DFT results

Ga<sub>2</sub>AlAs<sub>2</sub>Sb (space group Pmn2<sub>1</sub>), P substituting for Sb, 1 in 4; PBE+D3(BJ) (remark: doubtful: it includes the strain energy of another functional's geometry); ΔE<sub>sub</sub>: -0.6 eV
ScGe<sub>2</sub>SbSe<sub>5</sub> (space group P3m1), ultrathin sheet, 1 layer; rev-vdW-DF2 (remark: doubtful); E<sub>vac</sub> − E<sub>VBM</sub>: 5.1 eV